| Compound | Symmetry | Functional | Mean distance from N to its 4 nearest neighbours [Å] |
|---|---|---|---|
| B$_3$P$_2$N | Imm2, No. 44 | DFT (PBEsol) | 1.649 |